[PET-OMat-S (machine-learned potential)] AlCo4Mn2Ge [P4/mmm, tetragonal], +3% uniaxial strain along [001]: average volume per atom = 11.7 Å³ per atom
[DFT-r2SCAN] PtW8 [I4/mmm, tetragonal], at 12 GPa: average volume per atom = 15.4 Å³ per atom